Simulation summary

r²SCAN predicts that Au8In2Al3 (Cmmm) has an interband part of Im ε(ω) at a photon energy of 3 eV of 5.4 and an interband part of Im ε(ω) at a photon energy of 5 eV of 3.1.

r2SCAN+U gives Li2Ni5O10 (C2/m) a nearest-neighbour Ni–O distance of 1.83 Å and a nearest-neighbour Li–O distance of 2.05 Å.

r2SCAN+U shifted to the HSE06 gap predicts that BiCoPa2O8 (I-4) has a n_∞ of 2.41, a clamped-ion dielectric permittivity ε(∞) of 5.83, an index of refraction at 589 nm of 2.64, a zero-frequency electronic birefringence Δn(0) of 0.002, a birefringence Δn at 589 nm of 0.038 and a direct absorption edge (α = 1 μm⁻¹) of 2.11 eV.

HSE06 predicts that Rb2IrH7 (C2/c) has a calculated bandgap energy of 5.25 eV.